formula	symmetry	system	measured	method	remark	result
orthorhombic GeSnO3	Amm2	-	-	DFT (r2SCAN)	-	hole mass (harmonic mean over directions) 1.642 m_e
rhombohedral Ag3PS3	R3c	-	-	DFT (r2SCAN)	-	hole mass (harmonic mean over directions) 0.566 m_e
HfTi3O8	Cmmm	+1.5% biaxial strain in the (010) plane, other dimensions held	-	DFT (PBEsol)	-	hole mass (harmonic mean over directions) 2.498 m_e; mean in-plane stress, positive in tension 8.989 GPa
trigonal Ga2Al3BN6	P3m1	-	-	DFT (PBEsol)	-	hole mass (harmonic mean over directions) 0.651 m_e
Mg3Be3Zn2S8	C2/m	-	-	DFT (PBE)	-	hole mass (harmonic mean over directions) 0.801 m_e
tetragonal Na3Cu2F5	I4/mmm	-	-	DFT (PBEsol)	doubtful: the gap is so narrow that the bands may be inverted	hole mass (harmonic mean over directions) 4.227 m_e
trigonal Ba3Zr2SnO9	P-3m1	-	-	DFT (PBE)	doubtful	hole mass (harmonic mean over directions) 1.232 m_e
trigonal Al3B3N5P	P3m1	-	-	DFT (PBE)	-	hole mass (harmonic mean over directions) 0.510 m_e
rhombohedral ordered LiTa0.5Nb0.5O3	R-3	+2% biaxial strain parallel to (0001), zero out-of-plane strain	-	DFT (PBE)	-	hole mass (harmonic mean over directions) 1.918 m_e
Y3AlO6	R-3	-	-	LAK	doubtful	hole mass (harmonic mean over directions) 2.195 m_e
monoclinic InGa5N6	Cm	uniaxial strain ε = +3% along [001]	-	DFT (r2SCAN)	-	hole mass (harmonic mean over directions) 0.427 m_e; energy relative to the unstrained cell 10.48 meV/atom; uniaxial stress, positive in tension 9.435 GPa
cubic Li7AgO4	P-43m	fixed NaLi7O4 cell	-	rSCAN	-	hole mass (harmonic mean over directions) 1.811 m_e
trigonal MgZn5O6	P3m1	-	-	GLLB-SC	-	hole mass (harmonic mean over directions) 0.912 m_e
hexagonal CdS (cadmium monosulfide)	P63mc	+3.6% [11-20]/[1-100] shear strain	unstrained CdS (phase not stated): hole mass 0.81 m_e (1.7 K, cyclotron resonance)	DFT (PBE)	-	hole mass (harmonic mean over directions) 0.319 m_e; energy relative to the unstrained cell 1.776 meV/atom; shear stress 0.593 GPa
Y4AlN5	R-3m	-	-	optB88-vdW	-	hole mass (harmonic mean over directions) 0.406 m_e
tetragonal GeHfO2S	P4/mmm	-	-	DFT (PBE)	doubtful	hole mass (harmonic mean over directions) 1.817 m_e
trigonal Sn3SSe5	P3m1	-	-	optB88-vdW	-	hole mass (harmonic mean over directions) 0.602 m_e
tetragonal TiSiO4 (titanium orthosilicate)	P-421m	-	-	DFT-LDA	-	hole mass (harmonic mean over directions) 1.895 m_e
monoclinic Li5TaO5	C2/m	uniaxial [100] strain of +1.6%, laterally clamped	-	rSCAN	doubtful	hole mass (harmonic mean over directions) 1.839 m_e
Cs2HgCl4	P21	+1.6% biaxial strain in the (010) plane	-	DFT (PBEsol)	doubtful	hole mass (harmonic mean over directions) 1.387 m_e
HfTiO4	P21/m	-	-	DFT (PBE)	doubtful	hole mass (harmonic mean over directions) 1.177 m_e
trigonal B3NP2	P3m1	uniaxial strain ε = +1.5% along [11-20]	-	DFT (PBEsol)	-	hole mass (harmonic mean over directions) 0.350 m_e
Mo4SSe7	P3m1	-1% biaxial strain in the (0001) plane	-	GFN1-xTB (tight binding)	doubtful	hole mass (harmonic mean over directions) 1.570 m_e
SnGeO4	P2/c	-2% biaxial strain in the (001) plane	-	SCAN	doubtful	hole mass (harmonic mean over directions) 2.086 m_e